First-principles data

TiPt7Ge2 (#139) was studied in DFT-r2SCAN, where its nearest-neighbour bond length d(Pt–Ge) equals 2.52 Å, its closest Pt–Pt contact distance equals 2.77 Å and its nearest-neighbour bond length d(Ti–Pt) equals 2.77 Å.

Within DFT-r2SCAN, Y5Co2Al (I4/mcm) is found to have a closest Co–Co contact distance of 2.25 Å, a nearest-neighbour bond length d(Y–Co) of 2.84 Å and a nearest-neighbour bond length d(Y–Al) of 3.22 Å.

Within r2SCAN+rVV10, C12H12N2O2S2 (P21/c) is found to have a nearest-neighbour bond length d(C–H) of 1.08 Å, a nearest-neighbour bond length d(O–N) of 1.30 Å, a nearest-neighbour bond length d(C–N) of 1.36 Å and a nearest-neighbour bond length d(C–S) of 1.74 Å.

Within DFT-r2SCAN, Ba2Zn6Si3 (P-62m) is found to have a nearest-neighbour bond length d(Zn–Si) of 2.49 Å and a nearest-neighbour bond length d(Ba–Si) of 3.34 Å.

Within DFT-r2SCAN, La3Pt5Al6 (#59) is found to have a nearest-neighbour bond length d(Pt–Al) of 2.57 Å and a nearest-neighbour bond length d(La–Pt) of 3.07 Å.

BaAu2P4 (#70) was studied in DFT-r2SCAN, where its closest P–P contact distance equals 2.20 Å, its nearest-neighbour bond length d(Au–P) equals 2.36 Å and its nearest-neighbour bond length d(Ba–Au) equals 3.38 Å.

Ti2Cr3Co (#166) was studied in DFT-r2SCAN, where its closest Cr–Cr contact distance equals 2.39 Å, its nearest-neighbour bond length d(Cr–Co) equals 2.44 Å and its nearest-neighbour bond length d(Ti–Co) equals 2.81 Å.

PtSiS (P213) was studied in DFT-r2SCAN, where its nearest-neighbour bond length d(Si–S) equals 2.21 Å and its nearest-neighbour bond length d(Pt–Si) equals 2.39 Å.